| Formula | Method | Remark | Insulator density [g/cm³] | Insulator's optical permittivity |
|---|---|---|---|---|
| amorphous Nb0.8Y0.2O2.3 on monolayer WSe2 | r2SCAN meta-GGA | a learned potential made the glass; this method failed its lab check | 4.022 | 3.950 |
| a-Nb0.6La0.4O2.1–GaN interface | r2SCAN meta-GGA | a learned potential made the glass | 5.066 | 4.184 |
| a-Al0.7Pr0.3O1.5–4H-SiC interface | r2SCAN meta-GGA | a learned potential made the glass | 4.199 | 3.103 |
| amorphous Ti0.7Nd0.3O1.85 on GaN | r2SCAN meta-GGA | a learned potential made the glass | 4.556 | 4.416 |
| a-SrO–GaAs interface | r2SCAN meta-GGA | a learned potential made the glass; this method failed its lab check | 4.264 | 3.365 |
| a-Al0.9Hf0.1O1.55–4H-SiC interface | r2SCAN meta-GGA | a learned potential made the glass | 3.883 | 2.891 |
| a-Nb0.8Ba0.2O2.2–monolayer WS2 interface | r2SCAN meta-GGA | a learned potential made the glass; this method failed its lab check | 4.110 | 3.652 |
| a-Al0.9Si0.1O1.55–GaAs interface | r2SCAN meta-GGA | a learned potential made the glass; this method failed its lab check | 2.859 | 2.587 |